Within DFT (LDA), magnesium telluride (MgTe) (R-3m) ((0001) in-plane biaxial strain of -0.5%) is found to have a lowest optical phonon frequency at Γ (imaginary shown as negative) of 64.85 cm-1.

In2Al5P7 (indium aluminum phosphide) (R3m) was studied in PET-MAD-S 1.6 (machine-learned potential), where its lowest optical phonon frequency at Γ (imaginary shown as negative) equals 37.83 cm-1, its Tr(κL)/3 at room temperature equals 31.33 W/(m K), its κph(300 K) perpendicular to the c axis equals 39.95 W/(m K), its lattice thermal conductivity parallel to c (300 K) equals 14.09 W/(m K) and its direction-averaged lattice contribution to the thermal conductivity at room temperature with every element isotopically pure equals 31.38 W/(m K).

Pd4InGaAl4 (C2/m) (-3% uniaxial strain along [001]) was studied in DFT-r2SCAN, where its lowest optical phonon frequency at Γ (imaginary shown as negative) equals 60.72 cm-1.

PtCu4 intermetallic (I4/m) was studied in EAM (force field), where its lowest optical phonon frequency at Γ (imaginary shown as negative) equals 130.8 cm-1.

ScInZnSe3 (Cmcm) (+2% biaxial strain in the (010) plane, other dimensions held) was studied in DFT-PBEsol, where its lowest optical phonon frequency at Γ (imaginary shown as negative) equals 16.81 cm-1.

LiLuOS (P4/nmm) was studied in PET-MAD-S 1.6+D3(BJ) (machine-learned potential), where its lowest optical phonon frequency at Γ (imaginary shown as negative) equals 54.64 cm-1, its Tr(κL)/3 at room temperature equals 9.045 W/(m K), its κph(300 K) perpendicular to the c axis equals 11.68 W/(m K), its lattice thermal conductivity parallel to c (300 K) equals 3.769 W/(m K) and its direction-averaged lattice contribution to the thermal conductivity at room temperature with every element isotopically pure equals 9.286 W/(m K).

RaMgPH (P3m1) ((0001) in-plane biaxial strain of -0.5%) was studied in PET-MAD-S 1.6+D3(BJ) (machine-learned potential), where its lowest optical phonon frequency at Γ (imaginary shown as negative) equals 108.2 cm-1.

ScCuS2 (scandium copper sulfide) (P-421m) was studied in MACE-MPA-0 (machine-learned potential), where its lowest optical phonon frequency at Γ (imaginary shown as negative) equals 77.87 cm-1.